Computed values

orthorhombic CoNiZnO4 in Imma, under an applied pressure of 10 GPa by DFT-PBEsol => cell length a 5.580 Å, lattice constant b 5.611 Å, lattice parameter c 8.143 Å, D_calc 6.435 g/cm^3, mean nearest-neighbour distance 1.877 Å, smallest first-neighbour distance of nickel 1.892 Å
trigonal Hf2Mn4Al3 in P-3m1, ferromagnetic by DFT-r2SCAN => average DOS within approximately ±0.4 eV of the Fermi level 0.549 states/eV per atom, DOS spin polarization near EF -42.01 %, highest spin moment of any atom 2.296 μB
1T-SnSe2 in P-3m1, -0.75% biaxial strain in the (10-10) plane by r2SCAN+D3(BJ) => hole conductivity effective mass (directional harmonic mean) 0.832 m_0, strain energy 0.753 meV/atom, mean in-plane stress σ∥ (positive = tensile) -0.581 GPa
tetragonal cesium lead tribromide, (001) plane strained biaxially by +2.4%, remaining dimensions unchanged by BEEF-vdW (remark: doubtful: the result may have an error that comes from the set-up or the analysis) => effective mass of electrons 0.29 m_0
monoclinic gallium orthoniobate (GaNbO4) in C2/m by DFT-r2SCAN (remark: doubtful) => hole conductivity effective mass (directional harmonic mean) 2.320 m_0
GaBr2I in C2/m by vdW-DF => effective mass of electrons 1.38 m_0
Sr3MnBi2O9 in P-3m1 by DFT-PBEsol => volume per atom 14.0 Å³ per atom
rhombohedral Pb3Te4 in R-3m by rev-vdW-DF2 => volume per atom 34.3 Å³ per atom